DFT results

Calcium on the magnesium site in tetragonal Ba₂MgAg₇ (space group P4̄m2) (1 in 4) was studied in r2SCAN, where its DOS within ~0.4 eV of E_F equals 0.385 states/eV per atom.

Within HSE06, the (010) surface plane of orthorhombic PtNi₄CuAl₄ (space group Amm2) (7.6 Å film) is found to have a vacuum work function of 4.77 eV.

The (100) surface plane of tetragonal SrAg₅In (space group I4̄m2) (3.6 Å film) was studied in BEEF-vdW, where its vacuum work function equals 4.39 eV.

Within PET-OMAD-S (machine-learned potential), monoclinic PbSnSTe (space group P2₁/m) is found to have a volume per atom of 28.3 A^3/atom.

The (11-20) surface of Ge5SSe3Te (space group R3m) (4.0 Å film) was studied in HISS, where its calculated band-gap energy equals 1.71 eV.

tetragonal Ta₂Ni₃ (space group P4/nmm) was studied in PBEsol, where its elastic stiffness coefficient c33 equals 389.4 GPa, its elastic stiffness coefficient c44 equals 101.1 GPa, its Voigt-Reuss-Hill Poisson ratio ν_VRH equals 0.334, its polycrystalline longitudinal elastic wave velocity v_l equals 5.107 km s⁻¹, its transverse wave speed c_T in a polycrystalline solid equals 2.549 km s⁻¹ and its Debye temperature Θ_D from the average sound velocity equals 359.4 K.

Within HSE06, AgTaO3 (space group Pm-3m) is found to have a lattice parameter a of 3.957 Å, a mass per unit volume of 9.025 g/cm³, an average nearest-neighbor distance of 2.143 Å and a Ta–neighbour distance averaged over the 6 closest atoms of 1.979 Å. Experimentally, AgTaO3 (perovskite type) has a density of 9.244 g/cm³ (X-ray cell volume).

A freestanding sheet of monoclinic MgPbBr₄ (space group P2/m) (1 layer) was studied in r2SCAN+D3(BJ), where its effective mass of electrons equals 0.39 mₑ.

Within LDA, monoclinic iridium diphosphide (IrP₂) (space group P2₁/c) is found to have a 50th-percentile optical transition energy of 4.205 eV.

rhombohedral ordered Hg₀.₈Zn₀.₂Se₀.₄Te₀.₆ (space group R3m) was studied in PET-MAD-S 1.6 (machine-learned potential), where its volume per atom equals 31.7 A^3/atom.

Within PBEsol, the (110) surface of TiWN (space group I41md) (4.5 Å film) is found to have a DOS within ~0.2 eV of E_F of 0.955 states/eV per atom.

Within PBEsol+DMFT, VSn4S3Se7 (space group P3m1) is found to have a largest local d moment surviving at long times in the paramagnet of 1.500 μB and a largest instantaneous d-shell magnetic moment of 2.164 μB.

Bismuth on the lead site in cubic NaPbIrH₆ (space group F4̄3m) (1 in 4) was studied in AM05 (remark: doubtful), where its net magnetic moment of the simulation cell (spin only) equals 0.174 μB and its maximum local spin moment equals 0.037 μB.

Within vdW-DF3-opt1, the (001) surface plane of tetragonal Ir₂Ni (space group I4/mmm) (21.6 Å film) is found to have a DOS within ~0.2 eV of E_F of 1.416 states/eV per atom.

Within r2SCAN, gold on the palladium site in tetragonal La₂Pd₂O₅ (space group P4₂/m) (1 in 8) is found to have a net magnetic moment of the simulation cell (spin only) of 1 μB and a maximum local spin moment of 0.412 μB.

Within rev-vdW-DF2, rhombohedral Sn₂PtS₆ (space group R3̄) is found to have a volume per atom of 21.7 A^3/atom.

The neutral hydrogen interstitial in orthorhombic NaSrTa₂O₆ (space group Cmmm) (30-atom cell, from the pure elements) was studied in PBEsol, where its formation energy E_f equals 2.28 eV.

Within r2SCAN, the (010) surface plane of orthorhombic TaIr₂ (space group Cmmm) (12.0 Å film) is found to have an average nearest-neighbor distance of 2.721 Å, a slab thickness between the outermost nuclei of 9.863 Å and a shortest interatomic distance of 2.705 Å.

Within HSEsol, the (100) surface plane of monoclinic MnNi₄Ge (space group C2/m) (7.5 Å film) (remark: doubtful) is found to have a vacuum work function of 4.05 eV.

Within PBEsol, hafnium on the vanadium site in cubic VFe₄Au (space group F4̄3m) (1 in 4) (remark: doubtful) is found to have a DOS within ~0.4 eV of E_F of 0.836 states/eV per atom, a spin polarization near the Fermi level of -14.62 %, a net magnetic moment of the simulation cell (spin only) of 24.42 μB and a maximum local spin moment of 1.805 μB.

Within BLYP, the (010) surface plane of orthorhombic Fe₅PtPdNi₃ (space group Amm2) (3.6 Å film) is found to have a vacuum work function of 4.14 eV.

Within r2SCAN, monoclinic Ga₄N₂PAs (space group Pm) is found to have a lattice parameter a of 5.917 Å, a unit cell dimension b of 3.546 Å and a c-axis lattice parameter of 6.152 Å.

Within r2SCAN, Sc4CSe3 (space group Cmmm) is found to have a bulk modulus of 99 GPa.

hexagonal La₅Si₃O (space group P6₃/mcm) was studied in r2SCAN+rVV10, where its DOS within ~0.4 eV of E_F equals 0.536 states/eV per atom.